Calculated properties

The point defect H_i in ferroelectric orthorhombic hafnium(IV) oxide (charge 0, spin 1/2, about C1 symmetry, nucleus: Hf with 7 O at 2.08 to 2.25 Å and 1 H at 2.54 Å, 2.54 Å from the atom with the most spin) was studied in HSE06 (remark: this charge is never the stable one; the electron may be partly the host's own), where its local spin population from Voronoi analysis equals 0.184 electrons, its s-orbital spin population in the atom's PAW sphere equals 0.002 electrons, its atomic p spin population ρp (PAW sphere) equals 0.005 electrons and its d-orbital spin population in the atom's PAW sphere equals 0.170 electrons. Within r2SCAN on HSE06 geometries, an Al_Si-B_Si pair in elemental silicon-I (charge -1, spin 1/2, about C3v symmetry, nucleus: Si with 4 Si at 2.36 to 2.37 Å, 6.44 Å from the atom with the most spin, mean of 3 alike) (remark: probably depends on the cell's size) is found to have a local spin population from Voronoi analysis of 0.011 electrons.